| Formula | Space group | Case | Theory | Remark | Result |
|---|---|---|---|---|---|
| trigonal MoNbSe3S | P3m1 | biaxially strained by -3% in the (0001) plane | LDA | doubtful: it includes the strain energy of another functional's geometry | strain-induced change in total energy 10.16 meV per atom |
| rhombohedral magnesium indium aluminum oxide (MgInAlO4) | R3m | under uniaxial strain of +1% in the [1-100] direction | MACE-MPA-0 (machine-learned potential) | - | strain-induced change in total energy 0.577 meV per atom; uniaxial stress (tension positive) 1.607 GPa |
| zinc blende ZnS | F-43m | -1% biaxial strain in the (001) plane | PET-OMAD-S (machine-learned potential) | - | strain-induced change in total energy 1.107 meV per atom; average of the two in-plane principal stresses (tension taken as positive) -0.923 GPa |
| Mo3InTe3 | P63/m | -0.5% biaxial strain in the (11-20) plane | PBEsol | - | strain-induced change in total energy 0.565 meV per atom; average of the two in-plane principal stresses (tension taken as positive) -0.674 GPa |